| compound | case | method | remark | surface reaction energy ΔE, each adsorbate in its own cell [eV] |
|---|---|---|---|---|
| loss of one I atom from adsorbed AlI3 to the Mo(111) surface, leaving AlI2* and I* | - | optB88-vdW//rev-vdW-DF2 | this method puts whole depositions too far uphill | -0.61 |
| HCOOH(ad) → COOH(ad) + H(ad) on EtCp/Ru(0001) (EtCp precoverage 1.9 × 10¹⁴ cm⁻²) | in-plane cell area 1.59 nm² | optB88-vdW//rev-vdW-DF2 | not checked against measurements | -0.69 |